First-principles data

oxygen vacancy in low-density amorphous InGaZnO4 (4.75 g/cm³) (averaged over sites) was studied in DD-PBE0 + transition-state theory with r2SCAN prefactors (remark: a learned potential made the glass; not checked against measurements), where its log10 of the lowest-barrier hop's rate per second (charge +2, the vacancy moves, at 100 °C) equals 3.1, its log10 of the lowest-barrier hop's rate per second (charge +2, the vacancy moves, at 250 °C) equals 6.0 and its log10 of the lowest-barrier hop's rate per second (charge +2, the vacancy moves, at 400 °C) equals 7.5.
H_i in a-In-Zn-O (In:Zn = 1:3) (averaged over sites) was studied in DD-PBE0 + transition-state theory with r2SCAN prefactors (remark: a learned potential made the glass; not checked against measurements; in r2SCAN it would probably ionise first at some sites; a larger cell would probably lower r2SCAN's barrier at some sites), where its log10 of the lowest-barrier hop's rate per second (charge -1, H moves among the metals, at 100 °C) equals 3.7, its log10 of the lowest-barrier hop's rate per second (charge -1, H moves among the metals, at 250 °C) equals 6.4 and its log10 of the lowest-barrier hop's rate per second (charge -1, H moves among the metals, at 400 °C) equals 7.8.
Within DD-PBE0 + transition-state theory with r2SCAN prefactors, a doubly H-occupied O vacancy in amorphous indium gallium zinc oxide (In:Ga:Zn = 1:1:4) (averaged over sites) (remark: a learned potential made the glass; not checked against measurements) is found to have a log10 of the lowest-barrier hop's rate per second (charge 0, H moves among the metals, at 100 °C) of 2.4, a log10 of the lowest-barrier hop's rate per second (charge 0, H moves among the metals, at 250 °C) of 5.4 and a log10 of the lowest-barrier hop's rate per second (charge 0, H moves among the metals, at 400 °C) of 7.0.
Within DD-PBE0 + transition-state theory with r2SCAN prefactors, interstitial H in amorphous In-Zn oxide (In:Zn = 1:2) (mean over sites) (remark: a learned potential made the glass; not checked against measurements) is found to have a log10 of the lowest-barrier hop's rate per second (charge +1, the proton moves to another O, at 100 °C) of 3.5, a log10 of the lowest-barrier hop's rate per second (charge +1, the proton moves to another O, at 250 °C) of 6.3 and a log10 of the lowest-barrier hop's rate per second (charge +1, the proton moves to another O, at 400 °C) of 7.9.